DFT results

rev-vdW-DF2 predicts that atomic H adsorbed on Al-terminated γ-TiAl(110) precovered with 8.8 C per nm² (1.37 nm² cell) (remark: the surface itself rearranges; the layer rearranges into a lower form than its reference; the layer has a lower arrangement that the search missed; may include a further rebuilding of the surface; the layer is metastable) has a minimum adsorbate–surface H–Al distance of 1.71 Å and a minimum adsorbate–surface H–Ti distance of 1.95 Å.